Computed values

At the vdW-DF3-opt2 level, Pm2SnI2 (space group R-3m) shows a density of 6.10 g/cc, a decomposition energy ΔEd (compound minus competing phases) of -21 meV atom⁻¹ and a DOS(EF) of 0.24 per eV per atom.
According to r2SCAN, ZnSr (space group Pnma, #62) has a density of 4.04 g/cc and a cohesive energy of 1.83 eV per atom.
At the r²SCAN+rVV10 level, SbIO6 (space group P312, #149) shows a density of 5.01 g/cc, a decomposition energy ΔEd (compound minus competing phases) of 109 meV atom⁻¹ and a cohesive energy of 3.35 eV per atom.
According to r2SCAN, BaPtP (space group P213) has a density of 8.51 g/cc, a decomposition energy ΔEd (compound minus competing phases) of -142 meV atom⁻¹, a cohesive energy of 4.96 eV per atom and a DOS(EF) of 0.31 per eV per atom.